First-principles data

We ran MACE-MPA-0 (machine-learned potential) on BaAgGe₃ [I4mm, no. 107] and found that its modulus of rigidity (Hill average) is 18.94 GPa, its Young's modulus (Voigt–Reuss–Hill average) is 50.81 GPa, its C11 is 72.75 GPa, its C12 is 44.23 GPa, its C13 is 41.39 GPa and its C33 is 80.72 GPa.

We ran PET-OMAD-S (machine-learned potential) on Sr2SbBr [R-3m] and found that its modulus of rigidity (Hill average) is 15.55 GPa, its Young's modulus (Voigt–Reuss–Hill average) is 38.51 GPa, its C11 is 48.24 GPa, its C12 is 18.46 GPa, its C13 is 14.03 GPa and its C33 is 35.31 GPa.

When Ca2Cu4Se3S [Cm] is calculated with PET-MAD-S 1.6 (machine-learned potential), the modulus of rigidity (Hill average) is 28.79 GPa, the Young's modulus (Voigt–Reuss–Hill average) is 75.78 GPa, the maximum zone-centre vibrational frequency of the computational cell is 270.1 cm⁻¹, the ΔE_mix vs. P3̄m1 CaCu₂S₂ and P3̄m1 CaCu₂Se₂ is 5.222 meV atom⁻¹, the polycrystalline Poisson's ratio ν (Hill average) is 0.316 and the vL (polycrystal) is 4.500 km/s.

We ran PET-OMat-S (machine-learned potential) on La₂NiSn [R3m, no. 160] and found that its modulus of rigidity (Hill average) is 19.94 GPa, its Young's modulus (Voigt–Reuss–Hill average) is 46.77 GPa, its C11 is 77.14 GPa, its C12 is 27.07 GPa, its C13 is 8.89 GPa and its C33 is 20.83 GPa.

We ran MACE-MPA-0 (machine-learned potential) on CoPdB2 [Amm2] and found that its modulus of rigidity (Hill average) is 82.31 GPa, its Young's modulus (Voigt–Reuss–Hill average) is 220.2 GPa, its polycrystalline Poisson's ratio ν (Hill average) is 0.338, its vL (polycrystal) is 6.296 km/s, its shear sound speed (polycrystalline) is 3.118 km/s and its Debye temperature (elastic) is 497.8 K.

We ran PET-OMat-S (machine-learned potential) on Zr₂Co₂Ni [Immm, no. 71] and found that its modulus of rigidity (Hill average) is 38.57 GPa, its Young's modulus (Voigt–Reuss–Hill average) is 106.7 GPa, its polycrystalline Poisson's ratio ν (Hill average) is 0.384, its vL (polycrystal) is 5.090 km/s, its shear sound speed (polycrystalline) is 2.212 km/s and its Debye temperature (elastic) is 300.8 K.

We ran PET-MAD-S 1.6 (machine-learned potential) on In₄GaN₃As₂ [R3m, no. 160] and found that its modulus of rigidity (Hill average) is 29.26 GPa, its Young's modulus (Voigt–Reuss–Hill average) is 79.07 GPa, its C11 is 119.3 GPa, its C12 is 66.01 GPa, its C13 is 64.13 GPa and its C33 is 182.3 GPa.

We ran MACE-MPA-0 (machine-learned potential) on Hf₃Si₅ [P6̄2m, no. 189] and found that its modulus of rigidity (Hill average) is 58.82 GPa, its Young's modulus (Voigt–Reuss–Hill average) is 153.7 GPa, its C11 is 176.2 GPa, its C12 is 103.5 GPa, its C13 is 98.85 GPa and its C33 is 244.7 GPa.